monoclinic hafnium oxide [No. 14], pair made of an interstitial H atom and an interstitial F atom, spin-polarized, total moment 1 μB at charge state -1 and 0 μB at charge state -2, not the lowest-energy structure but a metastable one at charge state -2
functional: HISS
remark: one charge is never the lowest (negative U); a lower electronic state was found; the pair isn't bound at some charges; one charge would lose its carrier to a band; such values missed their lab check
lattice relaxation energy in charge state -1, starting from the relaxed structure of charge state -2: 0.87 eV
Huang–Rhys factor for lattice relaxation after the charge-state change -2 → -1, evaluated in charge state -1: 24
effective harmonic phonon energy of the q = -1 potential energy curve in the -1/-2 configuration coordinate diagram: 28 meV
lattice relaxation energy in charge state -2, starting from the relaxed structure of charge state -1: 0.64 eV
Huang–Rhys factor for lattice relaxation after the charge-state change -1 → -2, evaluated in charge state -2: 17
effective harmonic phonon energy of the q = -2 potential energy curve in the -1/-2 configuration coordinate diagram: 27 meV

alpha-quartz SiO2 [P3221], interstitial N, net spin 1 μB at charge -2 and 0 μB at charge -3, in a metastable form at charge -2
functional: DFT (r2SCAN)
remark: one charge is never the lowest (negative U); an unsure charge correction; such values missed their lab check
lattice relaxation energy in charge state -2, starting from the relaxed structure of charge state -3: 1.34 eV
lattice relaxation energy in charge state -3, starting from the relaxed structure of charge state -2: 2.38 eV

monoclinic zirconia, Cr incorporated on the Zr sublattice, total spin moment of 1 μB in the +1 charge state and 2 μB in the 0 charge state
functional: DFT (r2SCAN)
remark: from an extrapolated curve; such values missed their lab check
lattice relaxation energy in charge state +1, starting from the relaxed structure of charge state 0: 0.89 eV
Huang–Rhys factor for lattice relaxation after the charge-state change 0 → +1, evaluated in charge state +1: 21

bixbyite indium oxide [No. 206], S incorporated on the O sublattice, total spin moment of 0 μB in the +6 charge state and 1 μB in the +5 charge state
functional: hybrid DFT (HSE06)
remark: it has rearranged away from the named sites; the same atoms are lower as another defect; a lower electronic state was found; one charge is never the lowest (negative U); an unsure charge correction; from an extrapolated curve; such values missed their lab check
lattice relaxation energy in charge state +5, starting from the relaxed structure of charge state +6: 2.34 eV

Si (silicon), pair made of an interstitial Ni atom and substitutional B, total spin moment of 1 μB in the 0 charge state and 0 μB in the -1 charge state
functional: HISS
remark: such values missed their lab check
lattice relaxation energy in charge state 0, starting from the relaxed structure of charge state -1: 0.21 eV
Huang–Rhys factor for lattice relaxation after the charge-state change -1 → 0, evaluated in charge state 0: 10
effective harmonic phonon energy of the q = 0 potential energy curve in the 0/-1 configuration coordinate diagram: 20 meV
lattice relaxation energy in charge state -1, starting from the relaxed structure of charge state 0: 0.16 eV
Huang–Rhys factor for lattice relaxation after the charge-state change 0 → -1, evaluated in charge state -1: 7.9
effective harmonic phonon energy of the q = -1 potential energy curve in the 0/-1 configuration coordinate diagram: 20 meV

wurtzite AlN [P63mc], Be on Al's site next to a vacancy of Al, net spin 1 μB at charge +1 and 0 μB at charge 0, in a metastable form at charge +1
functional: DD-r2SCAN
remark: the same atoms are lower as another defect; may be a broken-symmetry spin state; the spin is unsure; such values missed their lab check
lattice relaxation energy in charge state +1, starting from the relaxed structure of charge state 0: 1.15 eV
Huang–Rhys factor for lattice relaxation after the charge-state change 0 → +1, evaluated in charge state +1: 21
effective harmonic phonon energy of the q = +1 potential energy curve in the +1/0 configuration coordinate diagram: 48 meV
lattice relaxation energy in charge state 0, starting from the relaxed structure of charge state +1: 1.15 eV
Huang–Rhys factor for lattice relaxation after the charge-state change +1 → 0, evaluated in charge state 0: 17
effective harmonic phonon energy of the q = 0 potential energy curve in the +1/0 configuration coordinate diagram: 64 meV

4H-silicon carbide, interstitial B atom, spin-polarized, total moment 0 μB at charge state +3 and 1 μB at charge state +2, not the lowest-energy structure but a metastable one at charge state +2
functional: hybrid DFT (HSE06)
remark: such values missed their lab check
lattice relaxation energy in charge state +3, starting from the relaxed structure of charge state +2: 0.92 eV

β-Si3N4 [P63/m], Ir on Si's site, net spin 0 μB at charge +1 and 1 μB at charge 0
functional: HISS
remark: such values missed their lab check
lattice relaxation energy in charge state +1, starting from the relaxed structure of charge state 0: 0.80 eV
Huang–Rhys factor for lattice relaxation after the charge-state change 0 → +1, evaluated in charge state +1: 17
effective harmonic phonon energy of the q = +1 potential energy curve in the +1/0 configuration coordinate diagram: 39 meV
lattice relaxation energy in charge state 0, starting from the relaxed structure of charge state +1: 0.85 eV
Huang–Rhys factor for lattice relaxation after the charge-state change +1 → 0, evaluated in charge state 0: 17
effective harmonic phonon energy of the q = 0 potential energy curve in the +1/0 configuration coordinate diagram: 41 meV

GaN (gallium nitride), Cu incorporated on the Ga sublattice, total spin moment of 1 μB in the -1 charge state and 0 μB in the -2 charge state
functional: HISS
remark: such values missed their lab check
lattice relaxation energy in charge state -1, starting from the relaxed structure of charge state -2: 0.58 eV
Huang–Rhys factor for lattice relaxation after the charge-state change -2 → -1, evaluated in charge state -1: 8.6
effective harmonic phonon energy of the q = -1 potential energy curve in the -1/-2 configuration coordinate diagram: 62 meV
lattice relaxation energy in charge state -2, starting from the relaxed structure of charge state -1: 0.54 eV
Huang–Rhys factor for lattice relaxation after the charge-state change -1 → -2, evaluated in charge state -2: 8.6
effective harmonic phonon energy of the q = -2 potential energy curve in the -1/-2 configuration coordinate diagram: 56 meV

InGaZnO4 [P2/m], vacancy of In, with its cations ordered, on the In site with 6 O neighbours at a mean 2.19 Å, net spin 1 μB at charge -2 and 0 μB at charge -3
functional: hybrid DFT (HSE06)
remark: such values missed their lab check
lattice relaxation energy in charge state -2, starting from the relaxed structure of charge state -3: 0.90 eV
Huang–Rhys factor for lattice relaxation after the charge-state change -3 → -2, evaluated in charge state -2: 27
effective harmonic phonon energy of the q = -2 potential energy curve in the -2/-3 configuration coordinate diagram: 27 meV
lattice relaxation energy in charge state -3, starting from the relaxed structure of charge state -2: 1.22 eV
Huang–Rhys factor for lattice relaxation after the charge-state change -2 → -3, evaluated in charge state -3: 33
effective harmonic phonon energy of the q = -3 potential energy curve in the -2/-3 configuration coordinate diagram: 33 meV

beta-gallium oxide [No. 12], C incorporated on the O sublattice, oxygen site having 3 gallium neighbours, mean distance 1.87 Å, excess of spin-up over spin-down worth 0 μB at charge 0 and 1 μB at charge -1
functional: HISS
remark: from an extrapolated curve; such values missed their lab check
lattice relaxation energy in charge state -1, starting from the relaxed structure of charge state 0: 3.54 eV

alpha-alumina [No. 167], interstitial Ru atom, spin-polarized, total moment 1 μB at charge state +3 and 0 μB at charge state +2, not the lowest-energy structure but a metastable one at charge state +2
functional: hybrid DFT (HSE06)
remark: such values missed their lab check
lattice relaxation energy in charge state +3, starting from the relaxed structure of charge state +2: 1.07 eV
Huang–Rhys factor for lattice relaxation after the charge-state change +2 → +3, evaluated in charge state +3: 13
effective harmonic phonon energy of the q = +3 potential energy curve in the +3/+2 configuration coordinate diagram: 76 meV
lattice relaxation energy in charge state +2, starting from the relaxed structure of charge state +3: 1.09 eV
Huang–Rhys factor for lattice relaxation after the charge-state change +3 → +2, evaluated in charge state +2: 13
effective harmonic phonon energy of the q = +2 potential energy curve in the +3/+2 configuration coordinate diagram: 77 meV

InP (indium phosphide), P-site vacancy, total spin moment of 0 μB in the +3 charge state and 1 μB in the +2 charge state
functional: DFT (r2SCAN)
remark: one charge is never the lowest (negative U); such values missed their lab check
lattice relaxation energy in charge state +3, starting from the relaxed structure of charge state +2: 0.49 eV
Huang–Rhys factor for lattice relaxation after the charge-state change +2 → +3, evaluated in charge state +3: 53
effective harmonic phonon energy of the q = +3 potential energy curve in the +3/+2 configuration coordinate diagram: 9 meV
lattice relaxation energy in charge state +2, starting from the relaxed structure of charge state +3: 0.46 eV
Huang–Rhys factor for lattice relaxation after the charge-state change +3 → +2, evaluated in charge state +2: 51
effective harmonic phonon energy of the q = +2 potential energy curve in the +3/+2 configuration coordinate diagram: 9 meV

HfZrO4 [Pc], Pt on Hf's site, net spin 0 μB at charge -2 and 1 μB at charge -3, in a metastable form at charge -3
functional: DD-r2SCAN
remark: one charge is never the lowest (negative U); such values missed their lab check
lattice relaxation energy in charge state -2, starting from the relaxed structure of charge state -3: 1.55 eV
Huang–Rhys factor for lattice relaxation after the charge-state change -3 → -2, evaluated in charge state -2: 31
effective harmonic phonon energy of the q = -2 potential energy curve in the -2/-3 configuration coordinate diagram: 47 meV
lattice relaxation energy in charge state -3, starting from the relaxed structure of charge state -2: 1.37 eV
Huang–Rhys factor for lattice relaxation after the charge-state change -2 → -3, evaluated in charge state -3: 32
effective harmonic phonon energy of the q = -3 potential energy curve in the -2/-3 configuration coordinate diagram: 38 meV

zinc-blende GaAs [F-43m], vacancy of As, net spin 1 μB at charge 0 and 0 μB at charge -1
functional: HISS
remark: one charge is never the lowest (negative U); such values missed their lab check
lattice relaxation energy in charge state 0, starting from the relaxed structure of charge state -1: 0.67 eV
lattice relaxation energy in charge state -1, starting from the relaxed structure of charge state 0: 0.72 eV